Crystal; Space group; System; Functional; Remark; Result
amorphous In-Ga-Zn oxide (In:Ga:Zn = 5:1:6); -; "O atom (bonded to 2 In and 1 Ga; 2.51 Å from the defect) at interstitial H (charge -1; as H on metal; nearest metals In at 1.9 Å, In at 2.0 Å, In at 2.2 Å, Zn at 2.9 Å and In at 3.5 Å)"; r2SCAN; "not checked against measurements; a learned potential made the glass; usually not the lowest form at this charge; includes a lasting rearrangement of the glass; without the cell's charged background, about 0.2 eV higher per unit of positive charge; with the core hole its sign may differ"; "initial-state O 1s binding-energy shift (relative to its element's mean in the defect-free film) -0.09 eV; initial-state O 1s binding-energy shift (relative to the same atom without the defect) 0.17 eV"
MgCp2 adsorbed on Si(110), with one H on each top Si atom; -; coverage 0.80 per nm², intact; rev-vdW-DF2//r2SCAN+rVV10; not checked against measurements; adsorption energy (negative if bound) -0.39 eV
product complex of the gas-phase ligand exchange TiCpCl3 + AlH3 → TiHCpCl2 + AlH2Cl; -; singlet; ωB97X-D3(BJ); -; "Cl-Al Mayer bond order (additional bond between the two reactants) 0.75; total Hirshfeld charge on the first reactant's atoms -0.06 e"
HF + Ge(OH)2(GeH3)2 → GeH4 + GeF(OH)2(GeH3) (in water); -; undissociated molecules at 1 mol/L in pure water, no explicit solvent; ωB97M-V/C-PCM//B3LYP-D4; checked against only a few measurements; Gibbs energy of reaction at 25 °C -55.9 kJ/mol
GeH(GeH3)2-H oxidation at the Ge-H bond (Ge cluster model, oxidant: AcOOH, solvent: water); -; 3 further explicit waters, etchant at 1 mol/L, one-step oxidation; LC-ωPBE-D3(BJ)/SMD//B3LYP-D4; this method missed its lab check; "Gibbs energy of the reactant complex relative to the separated reactants (25 °C) 17.4 kJ/mol; Gibbs energy of the transition state relative to the separated reactants (Ge-O forms, H-O forms, Ge-H breaks, O-O breaks and 2 H transfers, 25 °C) 143.0 kJ/mol; Gibbs energy of the product complex relative to the separated reactants (25 °C) -342.2 kJ/mol"
otherwise hydrogen-terminated GaN(0001) surface with one substitutional indium atom on the nearest same-sublattice top-layer site not bonded to the reaction site; -; reaction NH2* + H* → NH3(g) (recombinative desorption) at two neighbouring top atoms (Ga-NH2 and Ga-H), H on three top atoms in four, 1.05 nm² cell; HSE06-D3(BJ)//r2SCAN+rVV10; r2SCAN+rVV10 missed its lab check on barriers; "activation barrier 1.41 eV; reverse barrier (from the adsorbed products) 0.50 eV; overall barrier (largest rise from any state to a later one, desorption included) 2.65 eV"
Y single atom + V_Se(top) in free-standing 1H-MoSe2 monolayer; -; where it lands from below; r2SCAN+rVV10; -; "Bader charge of Y 1.38 e; Hirshfeld moment of Y 0.76 μB; net spin moment 3 μB; shortest Y-Se distance 2.63 Å"
amorphous oxide of In and Zn in the atomic ratio 1:2; -; "Zn atom (neighbours O at 1.96, 1.99, 2.01 and 2.09 Å; nearest metal Zn at 3.03 Å), defect-free, quenched sample 1"; LAK ΔSCF on r2SCAN geometries; "not checked against measurements; a learned potential made the glass"; core-level Zn 2p binding-energy shift (relative to its element's mean in the defect-free film) 0.07 eV
clean (2×2)-reconstructed AlN(0001) with aluminum adatoms; -; reaction GaCl(g) → GaCl* (adsorption of a growth species), 1.00 nm² cell; r2SCAN+rVV10; "not checked against measurements; includes a rearrangement of the surface"; adsorption energy (negative if bound) -2.48 eV
gaseous SbCl4; -; name: antimony tetrachloride; binary-encounter-Bethe (BEB) theory on Hartree-Fock orbitals with an ωB97M-V threshold; not checked against measurements; "total electron-impact ionization cross section at 10 eV 0.0533 Å²; total electron-impact ionization cross section at 12 eV 0.240 Å²; total electron-impact ionization cross section at 15 eV 1.57 Å²; total electron-impact ionization cross section at 20 eV 5.48 Å²; total electron-impact ionization cross section at 30 eV 10.7 Å²; total electron-impact ionization cross section at 50 eV 14.8 Å²"
HF adsorbed on a bare CoSi2(111) slab with a Si-Co-Si surface trilayer; -; coverage 0.91 per nm², intact; r2SCAN+rVV10 in VASP; not checked against measurements; adsorption energy (negative if bound) -0.23 eV
the gas-phase ion-pair formation e⁻ + GeFI → GeF⁺ + I⁻ + e⁻; -; -; r2SCAN-D4//ωB97X-D3(BJ); not checked against measurements; thermochemical threshold energy at 0 K 7.60 eV
bixbyite In2O3; Ia-3; Co on In's site, charge +1, spin 1/2, on the In site with 6 O at a mean 2.18 Å, about S6 symmetry, nucleus: In with 6 O at 2.14 to 2.23 Å, 6.35 Å from the atom with the most spin, mean of 6 alike; DD-PBE0 on HSE06 geometries; -; "quadrupole coupling eQVzz/h of ¹¹⁵In -104 MHz; net spin on the atom (in its Voronoi cell) 0.000 electrons"
CH2NH* → CHNH* + H* on Ni/Si-terminated NiSi(111); -; -; rev-vdW-DF2; -; "C-H distance in the transition state (breaking bond) 1.59 Å; magnitude of the transition state's imaginary frequency (rigid slab) 682 cm-1; net Bader charge on the adsorbate in the transition state -1.48 e; zero-point correction to the forward barrier -0.16 eV"
one Pd atom on free-standing monolayer 1H-MoS2 with two neighbouring S vacancies in the upper face; -; at the transition state for passing through; r2SCAN+rVV10; -; "height above the sheet's mid-plane 0.09 Å; Bader charge of Pd -0.14 e; Hirshfeld moment of Pd 0.00 μB; net spin moment 0 μB; shortest Pd-S distance 2.23 Å; shortest Pd-Mo distance 2.42 Å"
amorphous oxide of Ga and Zn in the atomic ratio 1:2; -; "O atom (neighbours Ga at 1.86 Å (which has 4 O), Zn at 2.02 Å (4 O), Zn at 2.12 Å (4 O), Ga at 2.17 Å (4 O); 2.31 Å from the defect) at interstitial H (charge -1; as H on metal; nearest metals Ga at 1.6 Å, Zn at 1.8 Å, Zn at 2.8 Å, Ga at 2.9 Å and Ga at 2.9 Å)"; LAK on r2SCAN geometries; "such values missed their lab check; a learned potential made the glass; usually not the lowest form at this charge"; "quadrupole coupling C_Q of ¹⁷O 1.23 MHz; field-gradient asymmetry η 0.12"
the gas-phase reaction SiEt(OMe)3 → SiH(OMe)3 + C2H4; -; -; PBE0-D3(BJ); -; "magnitude of the transition state's imaginary frequency 578 cm-1; C-H distance in the transition state (breaking bond) 1.747 Å; Si-C distance in the transition state (breaking bond) 2.183 Å; Si-H distance in the transition state (forming bond) 1.587 Å"
reaction W(CO)3(PH3)(g) → W(CO)3(g) + PH3(g); -; -; ωB97M-V//ωB97X-D3(BJ); not checked against measurements; bond dissociation energy at 0 K 1.52 eV
bare RuAl(110); -; B atom (bonded to 4 H and B, and to Ru of the surface) of intact adsorbed B2H6, coverage 1.00 per nm²; RPBE ΔSCF on r2SCAN+rVV10 geometries; "its lab check passed, but had no case like this; at best metastable, as a reacted form is lower"; core-level B 1s binding energy (from the Fermi level, calibrated to one measured line) 190.16 eV
Co(0001) (clean surface); -; "reaction Ru(dmbd)(CO)3 → C9H9O3Ru* + H* (by C-H scission; Ru(dmbd)(CO)3 = tricarbonyl(2,3-dimethylbutadiene)ruthenium), 0.84 nm² cell"; RPBE//r2SCAN+rVV10; not checked against measurements; reaction energy (from the separated reactants to the adsorbed products) 0.22 eV
gaseous trimethylantimony (SbMe3); -; "C atom (bonded to 3 H and Sb; one of 3 alike), isolated molecule"; r2SCAN on r2SCAN+rVV10 geometries; -; "Bader charge of C (ground state) -0.38 e; Bader charge of C (with the core hole, counting its charge) -1.22 e"
gaseous SnH3(tBu); -; name: (tert-butyl)trihydridotin; ωB97M-V without VV10//ωB97X-D3(BJ); not checked against measurements; mean static electronic polarizability 14.0 Å³
gas-phase oxidative addition Ru(dmbd)(CO)2 + CH3OH → RuH(CH3O)(dmbd)(CO)2; -; dmbd: 2,3-dimethylbutadiene; ωB97X-D3(BJ); "a species has a lower, rearranged form; the path may end in a higher isomer of the product"; "reaction entropy at 298 K and 1 bar -175.9 J/(mol K); zero-point contribution to the reaction enthalpy -2.9 kJ/mol"
one Sn atom on a free-standing graphene membrane from which one C atom has been removed; -; -; HSE06+rVV10 on r2SCAN+rVV10 geometries; not checked against measurements; barrier to pass through the sheet from where it lands 4.13 eV